1. monoclinic TlBiO2 (P2/c, monoclinic): the Wannier-Mott model (on r2SCAN's masses and permittivity) (remark: by the Wannier-Mott model) calculated binding energy of the exciton that the optical gap counts 0.11 eV